## 2H-MoS$_{2}$ (P6$_{3}$/mmc), nearest-neighbor N$_{\mathrm{S}}$–Nb$_{\mathrm{Mo}}$ pair, 2H polytype, at the measured lattice, charge -1, Cs symmetry
DFT-HSE06 results
average distance between the defect N atom and 2 neighboring Mo atoms: 1.995 Å